First-principles data

vdW-DF2 predicts that rhombohedral RbSbTe2 (space group R3m) has a theoretical minimum vertical band gap of 0.939 eV.
BLYP gives Os4Si3Ge3 (space group C222) a theoretical minimum vertical band gap of 0.764 eV.
HSE06+D3(BJ) predicts that C7H10O5 (space group P1) (at 1 GPa) has a theoretical minimum vertical band gap of 6.633 eV.
rVV10 predicts that monoclinic C8H4As2 (space group P2_1/c) has a theoretical minimum vertical band gap of 0.568 eV.
DFT-HSE06 gives GeBiSbTe4 (space group Cm) (-2.4% biaxial strain in the (100) plane) a theoretical minimum vertical band gap of 0.374 eV. Experimentally, unstrained GeBiSbTe4 (trigonal, R-3m) has a band gap of 0.2 eV.
HSE12 predicts that monoclinic C10H2I2O2S2 (space group P2_1/c) (under 1.5 GPa) has a theoretical minimum vertical band gap of 1.587 eV and a hole eff. mass (directional harmonic avg.) of 1.048 m₀.
B3PW91 gives trigonal Pb2SSe5Zn4 (space group P3m1) a theoretical minimum vertical band gap of 1.955 eV.
DFT (LDA) gives zinc-blende gallium nitride (under uniaxial strain of -2.4% in the [110] direction) a theoretical minimum vertical band gap of 1.749 eV. Experiment gives unstrained GaN (cubic, F-43m) a band gap of 3.3 eV.
CAM-B3LYP predicts that cubic F6NNaRb2 (space group Fm-3m) has a theoretical minimum vertical band gap of 7.301 eV.
GW (G₀W₀@r²SCAN) predicts that Sr3Sn2GeF18 (space group R32) has a theoretical minimum vertical band gap of 10.19 eV and a median optical transition energy of 19.31 eV.
HSE12 predicts that chalcopyrite silver indium telluride (under 3 GPa) has a theoretical minimum vertical band gap of 1.409 eV. Experiment gives AgInTe2 (I-42d) at ambient pressure a smallest direct gap of 1.12 eV (300 K, absorption).
rVV10 gives rhombohedral carbonyl sulfide (space group R3m) (biaxially strained by -1% in the (10-10) plane) a theoretical minimum vertical band gap of 4.581 eV.
DFT-r2SCAN predicts that tetragonal BrCl5Cs2Ni (space group I4mm) (biaxially strained by +2.4% in the (001) plane) has a theoretical minimum vertical band gap of 0.719 eV.
mBJ gives orthorhombic gallium oxide (space group Pnma) a theoretical minimum vertical band gap of 4.178 eV. As measured, Ga2O3 (β, C2/m) has a smallest direct gap of 4.9 eV (ARPES).
PBE0-1/3 gives tetragonal AsBiCa2OSr2 (space group I4mm) (biaxially strained by +3% in the (110) plane) a theoretical minimum vertical band gap of 2.830 eV and a median optical transition energy of 5.625 eV.
evGW@r²SCAN gives tetragonal magnesium boron nitride (space group P4/mmm) (biaxially strained by +1.5% in the (100) plane) a theoretical minimum vertical band gap of 2.292 eV.